## a-InGaZnO4 obtained at a quenching rate of 3 K ps⁻¹, O atom (bonded to 1 In and 3 Ga; to 1 In and 2 Ga without the defect; 2.87 Å from the defect) at an O vacancy (charge +2; the missing O was bonded to 2 In and 2 Ga; nearest metals Ga at 2.0 Å, Ga at 2.3 Å, In at 2.5 Å, In at 2.5 Å and Ga at 3.0 Å)
LAK on r2SCAN geometries results
remark: such values missed their lab check; a learned potential made the glass
quadrupole coupling C_Q of ¹⁷O: -2.95 MHz